DFT results

We ran r2SCAN meta-GGA on the 9 non-hydroxyl O atoms (those within 4 Å of the defect) at interstitial H (charge -1; as a hydroxyl; nearest metals Zn at 2.4 Å, Zn at 2.5 Å, Zn at 2.5 Å, Zn at 2.6 Å and In at 3.0 Å) in amorphous In-Zn oxide (In:Zn = 2:1) (remark: not checked against measurements; a learned potential made the glass; it may ionize in a larger cell; metals trap two of the electrons, and in HSE06 such forms are almost never as stable as charge +1; without the cell's charged background, about 0.2 eV higher per unit of positive charge) and found that its average O 1s XPS binding-energy shift (initial-state approximation, referenced to the same atoms without the defect) is -0.12 eV.

When the 12 O atoms (those within 4 Å of the defect) at an O vacancy (charge +2; the missing O was bonded to 3 In and 1 Zn; nearest metals In at 2.2 Å, In at 2.4 Å, Zn at 2.7 Å, In at 2.7 Å and Zn at 2.9 Å) in amorphous mixed oxide of indium, gallium and zinc in the atomic proportions 3:1:1 is calculated with r2SCAN meta-GGA (remark: not checked against measurements; a learned potential made the glass; without the cell's charged background, about 0.2 eV higher per unit of positive charge), the average O 1s XPS binding-energy shift (initial-state approximation, referenced to the same atoms without the defect) is 0.22 eV.